Computed values

Ge(100)-2×1 with the dangling bond of every dimer atom saturated by one H, etch step (*Ge)2(*GeH)Ge• + CH3Cl(g) → (*Ge)2(*GeH)GeCl + CH3(g) (the dangling bond taking Cl from CH3Cl), simulation cell of 1.28 nm² | transition-state theory on HSE06-D3(BJ)//r2SCAN+rVV10 (remark: this method missed its lab check on barriers; semilocal DFT tends to lower or remove radicals' barriers) | common logarithm of the rate in s⁻¹ per empty site for crossing the barrier from the gas at 1 Torr and 25 °C: -2.2 | common logarithm of the rate in s⁻¹ per empty site for crossing the barrier from the gas at 1 Torr and 250 °C: 0.3 | common logarithm of the rate in s⁻¹ per empty site for crossing the barrier from the gas at 1 Torr and 600 °C: 2.0 | base-10 logarithm of the first-order rate constant in s⁻¹ for reaction of the adsorbed reactant at 25 °C: 3.0 | base-10 logarithm of the first-order rate constant in s⁻¹ for reaction of the adsorbed reactant at 250 °C: 7.2 | base-10 logarithm of the first-order rate constant in s⁻¹ for reaction of the adsorbed reactant at 600 °C: 9.5
α-cristobalite SiO2(101) surface with 4.9 NH2 groups per nm², etch step (*O)SiF3 + H2O(g) → *OH + SiF3(OH)(g) (H2O breaking the last Si-O back bond; once the site has reacted with 2 HF), simulation cell of 1.63 nm² | transition-state theory on r2SCAN+rVV10 (remark: this method missed its lab check on barriers; the surface is metastable, as it has a lower form) | common logarithm of the rate in s⁻¹ per empty site for crossing the barrier from the gas at 1 Torr and 25 °C: -8.6 | common logarithm of the rate in s⁻¹ per empty site for crossing the barrier from the gas at 1 Torr and 250 °C: -4.4 | common logarithm of the rate in s⁻¹ per empty site for crossing the barrier from the gas at 1 Torr and 600 °C: -2.1 | base-10 logarithm of the first-order rate constant in s⁻¹ for reaction of the adsorbed reactant at 25 °C: -6.1 | base-10 logarithm of the first-order rate constant in s⁻¹ for reaction of the adsorbed reactant at 250 °C: 2.1 | base-10 logarithm of the first-order rate constant in s⁻¹ for reaction of the adsorbed reactant at 600 °C: 6.4
3C-SiC(001)-2x1, H-covered except at the site, reaction SiHCl3(g) → SiCl3* + H* (dissociative adsorption) at the two atoms of one dimer (bare Si and bare Si), A = 1.52 nm² per surface cell | transition-state theory on r2SCAN+rVV10 (remark: this method missed its lab check on barriers) | lg(r/s⁻¹) per free surface site, gas → TS, 1 Torr, 1100 °C: 1.7 | lg(r/s⁻¹) per free surface site, gas → TS, 1 Torr, 1350 °C: 1.8 | lg(r/s⁻¹) per free surface site, gas → TS, 1 Torr, 1600 °C: 1.9 | log₁₀ of the first-order rate constant for reaction from the adsorbed state, in s⁻¹, at 1100 °C: 11.1 | log₁₀ of the first-order rate constant for reaction from the adsorbed state, in s⁻¹, at 1350 °C: 11.3 | log₁₀ of the first-order rate constant for reaction from the adsorbed state, in s⁻¹, at 1600 °C: 11.4
clean (001) facet of m-WO3, etch step SF6(g) → F (on 1 W) + SF5 (on 1 O) (SF6 breaking its S-F bond), surface area of 1.08 nm² per cell | transition-state theory on rev-vdW-DF2//r2SCAN+rVV10 (remark: not checked against measurements; a lower path may exist) | log10 of the pseudo-first-order rate constant in s⁻¹ per free site, from the gas at 1 Torr and 25 °C: -35.9 | log10 of the pseudo-first-order rate constant in s⁻¹ per free site, from the gas at 1 Torr and 250 °C: -19.6 | log10 of the pseudo-first-order rate constant in s⁻¹ per free site, from the gas at 1 Torr and 600 °C: -10.7 | log10 of the first-order rate constant in s⁻¹ for reaction of the adsorbed reactant at 25 °C: -29.7 | log10 of the first-order rate constant in s⁻¹ for reaction of the adsorbed reactant at 250 °C: -11.6 | log10 of the first-order rate constant in s⁻¹ for reaction of the adsorbed reactant at 600 °C: -2.0
β-Si3N4(0001) with 6.0 F and 6.0 NH per nm², ligand transfer F* + AlCl2(CH3) → Cl* + AlFCl(CH3), which hands Cl to a top Si atom (originally bonded to 3 N and 1 F), 1.50 nm² cell | transition-state theory on rev-vdW-DF2//r2SCAN+rVV10 (remark: r2SCAN+rVV10 missed its lab check on barriers; a higher saddle may lie on the way; a lower path may exist) | log10 of the pseudo-first-order rate constant in s⁻¹ per free site, from the gas at 1 Torr and 150 °C: -8.2 | log10 of the pseudo-first-order rate constant in s⁻¹ per free site, from the gas at 1 Torr and 250 °C: -6.6 | log10 of the pseudo-first-order rate constant in s⁻¹ per free site, from the gas at 1 Torr and 350 °C: -5.5 | log10 of the first-order rate constant in s⁻¹ for reaction of the adsorbed reactant at 150 °C: -3.9 | log10 of the first-order rate constant in s⁻¹ for reaction of the adsorbed reactant at 250 °C: -0.8 | log10 of the first-order rate constant in s⁻¹ for reaction of the adsorbed reactant at 350 °C: 1.3
otherwise hydrogen-terminated Si(001) 2x1 surface with rebonded SB-type steps, reaction Ge2H6(g) → Ge2H5* + H* (dissociative adsorption) at the two atoms of the upper terrace's last dimer (bare Si and bare Si), A = 4.73 nm² per surface cell | transition-state theory on HSE06-D3(BJ)//r2SCAN+rVV10 (remark: r2SCAN+rVV10 missed its lab check on barriers) | lg(r/s⁻¹) per free surface site, gas → TS, 1 Torr, 400 °C: 3.6 | lg(r/s⁻¹) per free surface site, gas → TS, 1 Torr, 600 °C: 3.1 | lg(r/s⁻¹) per free surface site, gas → TS, 1 Torr, 800 °C: 2.8 | lg(r/s⁻¹) per free surface site, gas → TS, 1 Torr, 1000 °C: 2.7 | log₁₀ of the first-order rate constant for reaction from the adsorbed state, in s⁻¹, at 400 °C: 11.1 | log₁₀ of the first-order rate constant for reaction from the adsorbed state, in s⁻¹, at 600 °C: 11.4
(2×1)-reconstructed Si0.5Ge0.5(100) surface with each dimer atom terminated by one fluorine atom, etch step F2(g) → F (on a further Ge and a further Ge) + F (on the site's neighbour Ge), with the surface's Ge-Ge parted (the first reaction of F2 near the Si-Ge back bond of (*Ge)(*GeF)(*Si)SiF), near the site: one Ge that starts bonded to Si at 2.39, Ge at 2.44, Ge at 2.44 and Ge at 2.45 Å, 1.22 nm² cell | transition-state theory on r2SCAN+rVV10 (remark: this method missed its lab check on barriers; another bond may react more easily; one random arrangement of the alloy) | common logarithm of the rate in s⁻¹ per empty site for crossing the barrier from the gas at 1 Torr and 600 °C: 4.6
clean rutile SnO2(110) surface, ligand transfer O* + CF4 → O-CF3* + F*, which hands F to a top Sn atom (originally bonded to 5 O), surface area of 1.29 nm² per cell | transition-state theory on HSE06-D3(BJ)//r2SCAN+rVV10 (remark: not checked against measurements; sensitive to the slab's thickness) | log10 of the pseudo-first-order rate constant in s⁻¹ per free site, from the gas at 1 Torr and 150 °C: -19.6 | log10 of the pseudo-first-order rate constant in s⁻¹ per free site, from the gas at 1 Torr and 250 °C: -15.4 | log10 of the pseudo-first-order rate constant in s⁻¹ per free site, from the gas at 1 Torr and 350 °C: -12.5 | log10 of the first-order rate constant in s⁻¹ for reaction of the adsorbed reactant at 150 °C: -12.6 | log10 of the first-order rate constant in s⁻¹ for reaction of the adsorbed reactant at 250 °C: -7.9 | log10 of the first-order rate constant in s⁻¹ for reaction of the adsorbed reactant at 350 °C: -4.6